First-principles data

Crystal & Symmetry & Case & Method & Remark & ω$_{max}$(Γ) [cm-1] \\
\hline
K2HgSnTe4 & I-42m & on the lattice of Rb2HgSnTe4 & DFT-LDA & without LO-TO splitting & 183 \\